Simulation summary

We ran HSE06 ΔSCF on r2SCAN+rVV10 geometries on an Al atom (in CH3Al; bonded to C, and to 3 F of the surface) of reacted AlHMe2 (split into CH3Al (on F) and CH4 (with no bond to the surface)) on surface-fluorinated (-111)-oriented monoclinic HfO2 (fluorine areal density 18.3 nm⁻²) (adsorbed at an areal density of 0.76/nm²) (remark: not checked against measurements; the surface is metastable, as it has a lower form; other products may be lower) and found that its core-level Al 2p3/2 binding-energy shift (relative to Al bonded to H and 2 C in gaseous AlHMe2) is 2.77 eV. When substitutional Pt on the In site in In1 P1 (spin state with total moment 2 μB for defect charge +1 and 3 μB for defect charge 0) is calculated with DD-r2SCAN (remark: the spin is unsure; from an extrapolated curve; such barriers missed their lab check, and real ones can be far lower), the classical barrier to hole trapping by the defect in charge state 0, from configuration-coordinate curves is 0.12 eV. We ran PBEsol on the band of the rock of CH3 bonded to O (6 modes per cell) at the reacting site after the step Hf-O-H* + Ti(OMe)4 → Hf-O-Ti(OMe)3* + MeOH (earlier: HfCl4 binds at O-H and loses Cl as HCl, then H2O replaces the grafted group's Cl with OH, releasing HCl (three times)) on α-cristobalite SiO2(101) with 4.9 single silanols per nm² (1.6 nm² cell) (remark: not checked against measurements; the product may have lower forms; rough, from few k-points) and found that its in-plane infrared intensity Ix + Iy per cell is 37 km/mol. We ran CCSD(T)//ωB97X-D3(BJ) on gaseous FeO (name: iron monoxide) and found that its AEA is 1.51 eV. We ran LC-ωPBE-D3(BJ)/SMD//B3LYP-D4 on the aqueous cleavage of the Si-N bond of Si(NHSiH3)(NH2)2-NHSiH3 (a cluster model of silicon nitride) by water (helped by NH3) (3 further explicit waters, etchant at 1 mol/L, associative path) (remark: this method missed its lab check; the change with temperature is unreliable; ωB97M-V's Si-N barriers are far below those from measured etch rates) and found that its log10(k_Eyring/s⁻¹) per bond at 80 °C with 1 mol/L etchant is 1.6. We ran r2SCAN+rVV10 on a single selenium atom on a suspended graphene membrane with one six-membered ring removed and the 6 pore-rim atoms replaced by oxygen (remark: not checked against measurements; roughly relaxed, and needn't be a minimum or a saddle) and found that its constrained energy at the widest channel's bottleneck relative to the free atom is 0.14 eV. We ran PBEsol on r2SCAN geometries on an extra V atom in amorphous NbN (relaxed from the largest voids, mean over sites) (remark: not checked against measurements; a learned potential made the glass; the glass settled further at some sites) and found that its insertion energy relative to bulk V is -0.81 eV. We ran HSE06 on interstitial C next to interstitial F in 4H-SiC (P63mc) (in its lowest form at each charge) (remark: not checked against measurements) and found that its P_min (q = -3, EF at VBM), lowest principal value of the elastic dipole tensor Pij (P > 0 for expansion) is 13.5 eV, its middle principal elastic dipole moment at charge -3, Fermi level at VBM (sign convention: positive expands the crystal) is 30.1 eV and its largest principal elastic dipole component, q = -3, Fermi level referenced to and set at the VBM (positive sign for lattice dilation) is 44.6 eV. We ran PBEsol on r2SCAN+rVV10 geometries on a freestanding GaN thin film with (0001) orientation and 6 cation layers derived from the wurtzite structure (P63mc) (2×2 surface unit cell (35 Å²) with 3 each of OH⁻ and H⁺ adsorbed on the positive and negative sides, respectively) (remark: not checked against measurements) and found that its surface energy per unit area (mean of both faces, relative to the crystal and free H2O at 0 K) is 0.24 J/m² and its E − E(bulk P63mc wurtzite + free H2O) at 0 K is 43.9 meV per cation. We ran PBEsol on rescaled r2SCAN geometries on P trapped at a vacancy of Al in OsAl (Pm-3m) (P next to 8 Os and 6 Al, including the vacancy's formation, P taken from P2 gas, removed Al referred to the pure element) (remark: not checked against measurements) and found that its E_sol (no ZPE) is -1.13 eV and its ZPE-corrected solution energy (ZPE from r2SCAN) is -1.11 eV. When B1-phase Al0.75Sc0.25N with Zn occupying 4.17% and Si occupying 4.17% of cation sites (zero pressure, one Al32Sc12Si2Zn2N48 SQS) is calculated with r²SCAN (remark: not checked against measurements), the a is 4.179 angstrom. When substitutional Sn on the S site in ordered GeSe0.75S0.25 (P-1, #2) (chemically ordered alloy, elemental reservoirs (Δμi = 0 for all species)) is calculated with rev-vdW-DF2 with HSE06 band edges (remark: not checked against measurements), the defect formation energy with EF halfway between the VBM and CBM is 2.20 eV and the defect charge state q (EF at midgap) is 0.00 e. When an intermediate of the gas-phase ligand exchange Mo((CH3)3CN)2(N(CH3)2)2 + AlH(CH3)2 → MoH((CH3)3CN)2(N(CH3)2) + Al(N(CH3)2)(CH3)2 (spin singlet, original and newly formed bonds coexisting) is calculated with PW6B95-D3(BJ)//ωB97X-D3(BJ) (remark: not checked against measurements), the enthalpy relative to the separated reactants at 298 K is -146.3 kJ/mol. We ran rev-vdW-DF2//r2SCAN+rVV10 on the reaction Zr* + 4 F* + 3 Hacnac(g) → ZrF(acnac)3(g) + 3 HF(g) (acnac = 4-iminopent-2-en-2-olate) at the added Zr atom (originally bonded to 6 F) on β-ZrF4(100) with one extra ZrF4 unit (1.54 nm² surface cell) (remark: r2SCAN+rVV10 missed its lab check on which materials etch) and found that its overall ΔE per removed atom is 2.00 eV. When the etch step (*Si)GeH3 + H(g) → *Si• + GeH4(g) (H• breaking the last Ge-Si back bond, from the Ge side; once the site has reacted with 2 H2) on hydrogen-passivated Si0.5Ge0.5(100)-2×1 surface with a single H bonded to every dimer atom (one Ge whose initial neighbour distances are H 1.53, H 1.53, H 1.54, Si 2.40 Å, with the 2.40 Å bond the one that breaks, in a 1.22 nm² cell) is calculated with r2SCAN+rVV10 (remark: one random arrangement of the alloy), the ΔZPE for reactant adsorption is 0.02 eV. When a single Mg adatom on monolayer WSe2 is calculated with r2SCAN+rVV10, the nearest Se neighbor distance in the transition-state geometry of the most favorable hop is 3.28 angstrom, the vertical distance above the clean surface's outermost atom at the saddle of the minimum-barrier hop is 2.81 angstrom, the QTAIM (Bader) charge at the saddle point of the lowest-barrier hop is 0.29 e and the magnitude of the adatom's Hirshfeld magnetic moment (spin only) at the easiest hop's transition state is 0.00 Bohr magnetons. We ran harmonic transition-state theory on r2SCAN+rVV10//rev-vdW-DF2 on the reaction TiF4* → TiF3* + F* on Si-terminated C54-TiSi2(111) precovered with 17.6 H per nm² (1.36 nm² cell) (remark: the same calculation in rev-vdW-DF2 missed its lab check on clean surfaces' barriers; the layer has a lower arrangement that the search missed; the surface itself rearranges; the layer rearranges into a higher form than its reference, and a lower one may exist; the search may have missed a lower arrangement of the layer; may include a further rebuilding of the surface; may be too fast, as any rise to the separated fragments isn't counted) and found that its log10 γ (reaction probability per gas-phase collision with the surface, no blocking by the layer, 300 °C) is -9.1. We ran harmonic transition-state theory on rev-vdW-DF2 on the reaction SiH3CH3* → CH3* + SiH3* on Si-terminated NbSi2(10-12) whose surface already holds 7.8 CH3O per nm² (surface cell area 1.53 nm²) (remark: this method missed its lab check on clean surfaces' barriers; the surface itself rearranges; the layer rearranges into a higher form than its reference, and a lower one may exist; only an estimate, as no saddle converged) and found that its log10 of the backward rate constant in site⁻¹ s⁻¹ at 300 °C and unit coverages is 0.0 and its log10 γ (reaction probability per gas-phase collision with the surface, no blocking by the layer, 300 °C) is -23.3. When a Ga atom (bonded to 4 O; 2.50 Å from the defect) at interstitial H (charge -1; as a hydroxyl; nearest metals Ga at 2.5 Å, Ga at 2.5 Å, Ga at 2.5 Å, Zn at 2.6 Å and Ga at 3.2 Å) in amorphous Ga-Zn mixed oxide with a molar Ga-to-Zn ratio of 5:1 is calculated with r²SCAN (remark: not checked against measurements; a learned potential made the glass; metals trap two of the electrons; without the cell's charged background, about 0.2 eV higher per unit of positive charge; with the core hole its sign may differ), the initial-state chemical shift of the Ga 1s binding energy from its mean in the defect-free film is -0.15 eV and the initial-state Ga 1s core-level binding energy shift relative to the same atom in the defect-free structure is -0.19 eV. We ran r²SCAN on Ru (Fm-3m, #225) (relaxed [100] tensile loading at a fixed hydrostatic pressure of 8 GPa, with the pressurized crystal as the stress and strain reference) (remark: past the first instability in r2SCAN) and found that its transverse strain along [010] at 10% tensile strain is -2.7 %, its transverse strain along [010] at 12.5% tensile strain is -3.2 %, its transverse strain along [010] at 15% tensile strain is -3.6 %, its transverse strain along [010] at 17.5% tensile strain is -4.1 %, its transverse strain along [010] at 20% tensile strain is -4.6 % and its transverse strain along [010] at 22.5% tensile strain is -5.1 %. When interstitial molecular H2 in amorphous indium gallium oxide (In:Ga = 1:2) (mean over sites beside voids) is calculated with HSE06 + transition-state theory with r2SCAN prefactors (remark: a learned potential made the glass; not checked against measurements), the log₁₀(k/s⁻¹) of the lowest-barrier H2 migration hop at 100 °C, q = 0 is -0.3, the log₁₀(k/s⁻¹) of the lowest-barrier H2 migration hop at 250 °C, q = 0 is 3.3 and the log₁₀(k/s⁻¹) of the lowest-barrier H2 migration hop at 400 °C, q = 0 is 5.3. We ran RPBE + harmonic transition-state theory on rescaled rev-vdW-DF2 geometries and vibrations on outdiffusion of hydrogen at the Mo3Si(110) surface with Si termination (10.3 H nm⁻² adsorbed layer with 7 atoms per cell, most weakly bound atom from its lowest-energy site at depth 2.15 to 4.3 Å to its lowest-energy site at depth 0 to 2.15 Å, other atoms of the layer left on the surface, tunneling excluded) (remark: not checked against measurements) and found that its log₁₀ rate constant (s⁻¹) at 200 °C is 10.0, its log₁₀ rate constant (s⁻¹) at 300 °C is 10.6 and its log₁₀ rate constant (s⁻¹) at 400 °C is 11.0. We ran r2SCAN+rVV10 on the band of the O-H stretch of weakly hydrogen-bonded OH bonded to three Zn (one mode per cell) at the reacting site after the step O-H* + MoO2Cl2 → O-MoO2Cl* + HCl on hydroxylated wurtzite ZnO(0001) surface at a bridging OH coverage of 5.6 nm⁻² (cell area 1.1 nm²) (remark: the slab has an unscreened polarization field; the product may have lower forms) and found that its average length of the stretching bonds is 0.963 angstrom, its Cartesian IFC between the bonded atoms in the bond direction is 49.5 eV/Å² and its H-bond contact distance between H and Cl is 2.70 angstrom. When the band of the bend of SH bonded to Hf and Zn (the highest in wavenumber of 4 such; one mode per cell) at the reacting site after the step S-H* + HfCl4 → S-HfCl3* + HCl on one-third dissociated H2S monolayer on zinc-blende ZnS(110) (one molecule per surface Zn, fragments SH and H) (cell area 1.2 nm²) is calculated with rev-vdW-DF2 (remark: not checked against measurements; the product may have lower forms), the IR intensity per cell with the field normal to the surface is 2.7 km/mol. We ran r²SCAN on an O atom (bonded to 4 Zn; 2.75 Å from the defect) at interstitial H (charge +1; as a hydroxyl; nearest metals Zn at 2.4 Å, Zn at 2.5 Å, Zn at 2.5 Å, In at 2.8 Å and Zn at 2.9 Å) in amorphous In-Zn mixed oxide with a molar In-to-Zn ratio of 2:1 (remark: such values missed their lab check; a learned potential made the glass) and found that its ¹⁷O QCC (C_Q) is -1.32 MHz and its ηQ is 0.28. When an Co atom inserted into amorphous Y2Si2O7 (charge state +3, EF at midgap, averaged over the lowest-energy site of each cell) is calculated with DD-PBE0 on r2SCAN geometries (remark: not checked against measurements; a learned potential made the glass), the formation energy with μ_Co set to the energy of an isolated Co atom is -1.32 eV. When the etch step (*N)2(*NH)Si(NH2) + HF(g) → (*N)(*NH)SiF(NH2) + *NH (HF breaking the Si-N back bond (to *N), with a neighbouring group of the surface as the proton's relay) on β-Si3N4(0001) with 6.0 NH2 and 6.0 NH per nm² (1.50 nm² cell) is calculated with HSE06-D3(BJ)//r2SCAN+rVV10 (remark: not checked against measurements), the ΔE from the separated reactants to the product is -0.03 eV and the best-site reaction energy, ΔEr, with the separated reactants as the zero of energy is -0.21 eV. We ran PBEsol on HSE06 geometries on substitutional S on the N site paired with substitutional O on the N site in zinc-blende BN (charge +1, spin 1/2, about Cs symmetry, nucleus: O with 3 B at 1.54 to 1.55 Å, part of the defect, 2.11 Å from the atom with the most spin) (remark: this charge is never the stable one) and found that its Fermi contact hyperfine coupling a_iso of ¹⁷O is -199 MHz, its ¹⁷O anisotropic hfi parameter (A∥ − a)/2 is -7.95 MHz, its oxygen-17 quadrupole coupling constant (QCC) is 6.26 MHz and its N↑ − N↓ in the atom's Voronoi cell is 0.071 electrons. We ran r²SCAN on a Zn atom (bonded to 4 O; 3.20 Å from the defect) at an O vacancy holding one H (charge +1; as H on metal; the missing O was bonded to 1 Ga and 3 Zn; nearest metals Ga at 1.9 Å, Zn at 2.0 Å, Zn at 2.5 Å, Zn at 2.6 Å and Zn at 3.5 Å) in amorphous Ga-Zn oxide (Ga:Zn = 1:2) (remark: such values missed their lab check; a learned potential made the glass) and found that its ⁶⁷Zn C_Q is -23.1 MHz and its ηQ is 0.61. When SrZrO3 (perovskite, 8 f.u. cell, 1 Al in place of Zr, 1 F in place of O) (0 K clamped monodomain response, lowest-energy atomic arrangement found, zero-stress geometry in P1, axes apc ≤ bpc ≤ cpc) is calculated with PBEsol (remark: not checked against measurements; the cell is polar, so this may be a frozen ferroelectric's response), the ΔD/(ε0 ΔE) along c between E = ±1 MV/cm is 39.7, the field-induced polarization at 1 MV/cm along c (stiffer field polarity) is 3.42 μC/cm2, the stored energy per unit volume at 1 MV/cm applied along c in the stiffer sense is 1.70 J/cm³, the induced polarization at 1 MV/cm in the softer direction along the c axis is 3.43 μC/cm2 and the stored energy density W at E = 1 MV/cm (E ∥ c, softer sense) is 1.71 J/cm³. When a Mo atom (in C5MoO5; bonded to 4 C and O, and to 2 Pd of the surface) of reacted Mo(CO)6 (split into C5MoO5 (on Pd) and CO (on Pd)) on bare Pd(111) slab (adsorbed at an areal density of 0.95/nm²) is calculated with r2SCAN+rVV10 (remark: other products may be lower), the shortest Mo–C bond length is 2.00 angstrom, the maximum Mo–C bond length is 2.11 angstrom, the molybdenum–oxygen bond length is 2.36 angstrom, the d_min(Mo_ads–Pd_surf) is 2.62 angstrom, the Mo-Pd bond length to surface (max) is 2.64 angstrom and the z − z(top heavy atom of the adsorbate-free surface) is 2.1 angstrom. We ran ωB97M-V without VV10//ωB97X-D3(BJ) on gaseous Hf(OMe)4(PMe3) (name: tetramethoxo(trimethylphosphine)hafnium) and found that its permanent dipole moment (PDM) is 2.51 D.